First-principles data

[r2SCAN+U] A-site-ordered perovskite BaLaCo2O6 (P4/mmm): electrons per atom (filled shells, Co 3d) = 6.8, band centre from the Fermi level (filled shells, Co 3d) = -5.20 eV, electrons per atom (filled shells, O 2p) = 5.0, band centre from the Fermi level (filled shells, O 2p) = -2.62 eV
[r2SCAN+U] tetragonal Na₂LiCoF₆ (I4/m): electrons per atom (filled shells, Co 3d) = 7.0, band centre from the valence band top (filled shells, Co 3d) = -1.81 eV, electrons per atom (filled shells, F 2p) = 5.7, band centre from the valence band top (filled shells, F 2p) = -2.72 eV
[r²SCAN] monoclinic Ti₄Mo₅ (C2/m): electrons per atom (filled shells, Ti 3d) = 2.8, band centre from the Fermi level (filled shells, Ti 3d) = -1.47 eV, electrons per atom (filled shells, Mo 4d) = 5.4, band centre from the Fermi level (filled shells, Mo 4d) = -2.01 eV
[r2SCAN+rVV10] hexagonal VMoTe₄ (P-6m2): electrons per atom (filled shells, V 3d) = 3.9, band centre from the valence band top (filled shells, V 3d) = -1.79 eV, electrons per atom (filled shells, Mo 4d) = 5.4, band centre from the valence band top (filled shells, Mo 4d) = -2.28 eV, electrons per atom (filled shells, Te 5s) = 1.8, band centre from the valence band top (filled shells, Te 5s) = -11.30 eV
[r²SCAN] Zr4Nb2C3As3 (C2/c): electrons per atom (filled shells, Zr 4d) = 2.9, electrons per atom (filled shells, Nb 4d) = 4.0, electrons per atom (filled shells, C 2p) = 3.3, band centre from the Fermi level (filled shells, C 2p) = -3.40 eV, electrons per atom (filled shells, As 4s) = 1.5, band centre from the Fermi level (filled shells, As 4s) = -11.05 eV
[r²SCAN] tetragonal Ba₂MgIn₇ (P-4m2): electrons per atom (filled shells, Ba 5p) = 6.0, band centre from the Fermi level (filled shells, Ba 5p) = -14.19 eV, electrons per atom (filled shells, In 5s) = 1.2, band centre from the Fermi level (filled shells, In 5s) = -5.78 eV, electrons per atom (filled shells, In 5p) = 2.4, band centre from the Fermi level (filled shells, In 5p) = -2.67 eV
[r²SCAN] orthorhombic CoSn (Pnma): electrons per atom (filled shells, Co 3d) = 7.9, band centre from the valence band top (filled shells, Co 3d) = -1.97 eV, electrons per atom (filled shells, Sn 5s) = 1.5, band centre from the valence band top (filled shells, Sn 5s) = -7.58 eV, electrons per atom (filled shells, Sn 5p) = 2.8, band centre from the valence band top (filled shells, Sn 5p) = -3.36 eV
[r²SCAN] KHoMo2O8 (Pbcn): electrons per atom (filled shells, K 3p) = 6.0, band centre from the valence band top (filled shells, K 3p) = -10.84 eV, electrons per atom (filled shells, Ho 5d) = 1.1, band centre from the valence band top (filled shells, Ho 5d) = -2.98 eV, electrons per atom (filled shells, Mo 4d) = 3.4, band centre from the valence band top (filled shells, Mo 4d) = -3.79 eV
[r²SCAN] tetragonal Zr₃AuIn₂ (P4/mmm): electrons per atom (filled shells, In 5p) = 2.3, band centre from the Fermi level (filled shells, In 5p) = -2.79 eV
[r²SCAN] tetragonal VNi₁₂Cu₃ (P4/mmm): electrons per atom (filled shells, V 3d) = 3.9, band centre from the Fermi level (filled shells, V 3d) = -2.79 eV, electrons per atom (filled shells, Ni 3d) = 8.8, band centre from the Fermi level (filled shells, Ni 3d) = -2.05 eV, electrons per atom (filled shells, Cu 3d) = 9.7, band centre from the Fermi level (filled shells, Cu 3d) = -3.00 eV
[r2SCAN+U] tetragonal CdPaPuO₆ (P4₂nm): electrons per atom (filled shells, Pu 6d) = 1.5, band centre from the valence band top (filled shells, Pu 6d) = -3.15 eV, electrons per atom (filled shells, Pu 5f) = 4.6, band centre from the valence band top (filled shells, Pu 5f) = -1.68 eV, electrons per atom (filled shells, O 2p) = 4.7, band centre from the valence band top (filled shells, O 2p) = -2.18 eV
[r2SCAN+U] monoclinic K₃Cu₂NiF₉ (C2): electrons per atom (filled shells, K 3p) = 6.0, band centre from the valence band top (filled shells, K 3p) = -11.05 eV, electrons per atom (filled shells, Cu 3d) = 9.1, band centre from the valence band top (filled shells, Cu 3d) = -3.20 eV, electrons per atom (filled shells, Ni 3d) = 8.1, band centre from the valence band top (filled shells, Ni 3d) = -2.11 eV
[r²SCAN] tetragonal Hf₂In₄Ga (P4/mbm): electrons per atom (filled shells, Ga 4s) = 1.1, band centre from the Fermi level (filled shells, Ga 4s) = -6.26 eV, electrons per atom (filled shells, Ga 4p) = 2.1, band centre from the Fermi level (filled shells, Ga 4p) = -3.00 eV
[r²SCAN] monoclinic Ti₆GaAl₅ (P2/m): electrons per atom (filled shells, Al 3p) = 2.4, band centre from the Fermi level (filled shells, Al 3p) = -3.07 eV
[r²SCAN] hexagonal ThCu₂In (P6₃/mmc): electrons per atom (filled shells, In 5s) = 1.2, band centre from the Fermi level (filled shells, In 5s) = -5.90 eV, electrons per atom (filled shells, In 5p) = 2.4, band centre from the Fermi level (filled shells, In 5p) = -2.32 eV
[r²SCAN] orthorhombic MnIr₃ (Pmmn): electrons per atom (filled shells, Mn 3d) = 5.6, band centre from the Fermi level (filled shells, Mn 3d) = -2.95 eV, electrons per atom (filled shells, Ir 5d) = 7.9, band centre from the Fermi level (filled shells, Ir 5d) = -3.80 eV